Computed values

compound; space group; system; method; remark; nearest-neighbour Se–Zr distance, charge state 0 [Å]; Se off-site displacement, q = 0 [Å]; nearest-neighbour Se–Hf distance, charge state -2 [Å]; Se off-site displacement, q = -2 [Å]
HZO; P-1; Se substituting for O, chemically ordered alloy, 2i lattice site, neighbour shell of 1 Hf, 2 Zr and 1 O with mean radius 2.20 Å; DD-RSH-CAM; this charge state isn't settled; 2.47; 0.89; 2.46; 1.22